Within r2SCAN meta-GGA, the CsCl-type NiAl(110)/6.9 C atoms per nm²/CsCl-type NiAl(110) junction (listed from the bottom up, close-packed rows parallel) (remark: an idealized interface; a lower structure may exist) is found to have a net areal charge of the C from Bader (QTAIM) partitioning of -7.4 e/nm².